DFT results

| Formula | Symmetry | Theory | Result |
|---|---|---|---|
| triclinic W₂O₂(PO₄)(P₂O₇) | P1̄, No. 2 | r2SCAN+U | formation energy relative to the convex hull 6 meV/atom; ρ_calc 4.28 g/cm3 |
| AgBiSnSe4 | Imma | r2SCAN+rVV10 | stiffness coefficient c44 17.1 GPa; stiffness coefficient c55 22.0 GPa; stiffness coefficient c66 6.1 GPa |
| tetragonal ScIrZn₂ | I4/mmm, No. 139 | r2SCAN | Drude plasma energy ħΩ_p 5.54 eV; rms electron group velocity at EF 7.57 ×10⁵ m/s; ρλ 12.6 ×10⁻¹⁶ Ω m²; min. plasma freq. 4.60 eV; ħω_p (max) 5.95 eV; resistivity–mean free path product along the best axis 10.9 ×10⁻¹⁶ Ω m² |
| monoclinic K₃Pu₂ZrTe₆ | C2/m, No. 12 | r2SCAN+rVV10 | Vzz(Zr) 3.34 ×10²¹ V/m²; electric field gradient asymmetry η at the zirconium nucleus 0.79; magnitude of CQ(Zr) 14.2 MHz; frequency of the uppermost Zr NQR line 3.89 MHz |